Computed values

TiAl3 (I4/mmm), He trapped at a vacancy of Ti
functional: RPBE on rescaled r2SCAN geometries
remark: not checked against measurements
log10 of the vacancy-to-host-atom ratio at which half of the helium is trapped at 100 °C: -34.3
log10 of the vacancy-to-host-atom ratio at which half of the helium is trapped at 400 °C: -19.2
log10 of the vacancy-to-host-atom ratio at which half of the helium is trapped at 800 °C: -12.3